According to r2SCAN meta-GGA, NaPdInF6 [P-31c, trigonal] has a minimum indium–fluorine bond distance d_min of 2.09 angstrom, a minimum palladium–fluorine bond distance d_min of 2.18 angstrom and a minimum sodium–fluorine bond distance d_min of 2.32 angstrom.